Calculated properties

Calculations on Al2Ga2N3P (space group No. 8) with r2SCAN yield a me* of 0.22 m_0.

Calculations on Mg2Cd2Te3S (space group No. 8) with r2SCAN+D3(BJ) yield a me* of 0.18 m_0.

With LAK, we obtain for In4AlAs5 (space group I-4m2) a me* of 0.06 m_0.

With HSE06, we obtain for KLi5H4At2 (space group No. 21) (remark: doubtful) a me* of 0.68 m_0.